Simulation summary

C26H8Br2F14N2O4 (No. 2), at 2 GPa / r²SCAN+D3(BJ) (remark: doubtful) / direction-averaged hole mass m_h (harmonic mean): 4.838 mₑ
ferroelectric orthorhombic HfO2, -2.25% uniaxial strain along [001] / B1WC / calculated band gap: 5.9 eV [measured: unstrained HfO2 (amorphous): band gap = 5.7 eV (electron energy loss spectroscopy)]
FeB-type TiB, +3% uniaxial strain along [100] / r²SCAN+rVV10 / density of states within about 0.2 eV of the Fermi energy: 0.456 states/eV per atom / strain energy per atom: 11.53 meV atom⁻¹ / σ (uniaxial, tension positive): 11.60 GPa
Pd2 S3 (No. 166) / optB88-vdW / bulk modulus B_0: 77 GPa